First-principles data

formula  space group  theory  result
Gd3CoGa5  P-62m  r2SCAN  formation energy from the elements -0.6 eV atom⁻¹
europium iron arsenide  I4/mmm  PBE  mass per unit volume 8.07 g/cc; E_compound − E_competing phases -29 meV per atom; cohesive energy per atom 4.13 eV atom⁻¹; DOS(EF) 0.74 per eV per atom